First-principles data

F₄O₂ReTl (#113) was studied in r2SCAN+rVV10, where its CBM effective mass equals 14.00 m_0.

CrTeI (P3m1) was studied in r2SCAN+rVV10, where its CBM effective mass equals 0.75 m_0.

ordered Cs₀.₅Na₁.₅U₂MoO₁₀ (#2) was studied in DFT-r2SCAN, where its CBM effective mass equals 47.00 m_0.

CrTi5(PO4)6 (P1) was studied in r2SCAN+U, where its CBM effective mass equals 25.00 m_0.